| Compound | Symmetry | Case | Method | Result | experiment |
|---|---|---|---|---|---|
| Ir2 Na2 S6 Sn1 | C2/m | - | r²SCAN+SOC | spin-splitting energy ΔE (VB) 0.00 meV; k-linear spin-splitting coefficient of the valence band 0.00 eV Å; magnitude of the conduction-band spin splitting 0.00 meV; conduction-band spin-splitting coefficient α 0.00 eV Å | - |
| Ba1 Eu1 O2 Se2 Zn2 | P3m1 | - | DFT-r2SCAN | formation enthalpy -1.98 eV/atom | - |
| ordered ScIn₁.₅Al₀.₅ | Cmmm | - | DFT-r2SCAN | modulus of rigidity (G) 46.5 GPa; modulus of elasticity in tension 115 GPa; Poisson's ratio σ 0.24; calculated density 5.98 g/cm3; bulk modulus under hydrostatic loading 72.4 GPa; AU 0.11 | - |
| ScIrGa3 | Pm-3m | 193Ir Mössbauer spectrum | DFT-r2SCAN | Ir Mössbauer isomer shift with respect to iridium metal -0.27 mm/s | - |
| Sn8 Sr1 | I4/mmm | - | DFT-r2SCAN | plasma frequency ωp 5.53 eV; rms electron group velocity at EF 7.55 ×10⁵ m/s; figure of merit ρ0λ 13.3 ×10⁻¹⁶ Ω m²; minimum plasma energy ħω_p 5.00 eV; ωp,max 6.47 eV; product of bulk resistivity and mean free path (ρ0λ) along the optimal axis 10.3 ×10⁻¹⁶ Ω m² | - |
| Al1 Mn5 Ti4 | P4/mmm | - | DFT-r2SCAN | average Bader charge of Ti 1.10 e; average Bader charge of Mn -0.99 e; average Bader charge of Al 0.53 e | - |
| Ca2 In3 Y2 | R-3m | - | DFT-r2SCAN | orbital-resolved DOS at EF for Ca 3d (eV⁻¹ per Ca atom) 0.46; orbital-resolved DOS at EF for Y 4d (eV⁻¹ per Y atom) 1.07; orbital-resolved DOS at EF for In 5s (eV⁻¹ per In atom) 0.035; orbital-resolved DOS at EF for In 5p (eV⁻¹ per In atom) 0.46 | - |
| RhPtAg | P4/nmm | - | DFT-r2SCAN | mean Bader atomic volume of rhodium 13.6 Å^3; mean Bader atomic volume of platinum 16.8 Å^3; mean Bader atomic volume of silver 15.6 Å^3 | - |
| Ca3Cu6Al2 | Im-3m | - | DFT-r2SCAN | optical dielectric constant (real part, 633 nm) -11; absorptive part ε2 of the complex permittivity for 633 nm light 11 | - |
| Cu1 La2 Sn1 | P2₁/m | - | DFT-r2SCAN | cell volume per atom 29.2 Å³/atom | - |
| Br2 I4 Pt1 Rb2 | I4/mmm | - | r²SCAN+rVV10 | mean Bader atomic volume of rubidium 29.2 Å^3; mean Bader atomic volume of platinum 17.6 Å^3; mean Bader atomic volume of iodine 44.3 Å^3; mean Bader atomic volume of bromine 36.5 Å^3 | - |
| La2Rh3ZnGa4 | P-4m2 | - | DFT-r2SCAN | ε″ (interband, 0.5 eV) 86; ε″ (interband, 0.75 eV) 46; ε″ (interband, 1 eV) 37; ε″ (interband, 1.25 eV) 26; ε″ (interband, 1.5 eV) 17; ε″ (interband, 2 eV) 18 | - |
| KSeH | P21/m | - | r²SCAN+rVV10 | formation enthalpy -0.82 eV/atom | KSeH (R-3m): formation enthalpy = -35.9 kcal/mol, or -0.519 eV/atom (298 K) |
| Ca2 Pd2 Sr1 | P4/mbm | - | DFT-r2SCAN | Pd 4d PDOS per atom integrated over occupied states 9.7; occupied Pd 4d band centre relative to EF -2.65 eV | - |
| aluminium arsenate | I4₁md | - | r²SCAN+SOC | spin-splitting energy ΔE (VB) 0.00 meV; magnitude of the conduction-band spin splitting 0.00 meV | - |
| In1 La2 N1 | Cmcm | - | DFT-r2SCAN | ε″ (interband, 3 eV) 7.7; ε″ (interband, 5 eV) 7.6 | - |
| F4 Ge2 O1 | Cc | - | r²SCAN+rVV10 | formation enthalpy -2.19 eV/atom | - |
| C₈H₁₂Br₂O₄ | P2₁/c | - | r²SCAN+rVV10 | cell volume per atom 10.4 Å³/atom | - |
| Ti6NiPt5 | C2/m | - | DFT-r2SCAN | shortest Ti–Ni bond length 2.72 Å; shortest Ti–Pt bond length 2.72 Å | - |
| As2 Bi1 La6 P3 | C2/m | - | r²SCAN+rVV10 | modulus of rigidity (G) 42.7 GPa; modulus of elasticity in tension 107 GPa; Poisson's ratio σ 0.25; calculated density 6.01 g/cm3; bulk modulus under hydrostatic loading 70.4 GPa; AU 0.83 | - |
| Co1 O8 P2 W1 | P2₁/m | - | r²SCAN+U | average Bader charge of Co 1.50 e; average Bader charge of W 2.60 e; average Bader charge of P 3.87 e; average Bader charge of O -1.48 e | - |
| In1 Ti2 Zr2 | I4/mmm | - | DFT-r2SCAN | wavelength of the dip in R(λ) 400 nm; minimum reflectance of the dip 50 % | - |
| CaZnIn4 | Cmcm | - | DFT-r2SCAN | optical dielectric constant (real part, 633 nm) -22; absorptive part ε2 of the complex permittivity for 633 nm light 26 | - |
| Ag2CdSnSe4 | I-42m | - | GW (G0W0 from HSE06) | spectral weight of the quasiparticle peak at the VBM 0.75; quasi-particle pole strength at the conduction band bottom 0.78 | - |